Computed values

HISS predicts that Mo on Al's site near the interface of amorphous Al2O3 on amorphous InGaZnO4 (0.6 Å into the amorphous Al2O3 from interface 2, at a site bonded to 4 O) (remark: one site in one model; includes a wider rearrangement of the stack; not converged with the cell's size; the same calculation in HSE06 missed its lab check) has a (+2/+1) charge transition level above the VBM of amorphous InGaZnO4 of 3.30 eV.

HISS predicts that Zn_Si point defect close to the interface of amorphous SiO2 on amorphous InGaZnO4 (d = 1.1 Å from interface 1 into a-SiO2, local coordination 4 × O) (remark: one site in one model; includes a wider rearrangement of the stack; involves a charge at which the stack's own anions bond to each other; not converged with the cell's size; the same calculation in HSE06 missed its lab check) has a (+1/0) charge transition level above the VBM of amorphous InGaZnO4 of 0.89 eV and a (0/-2) charge transition level above the VBM of amorphous InGaZnO4 of 1.77 eV.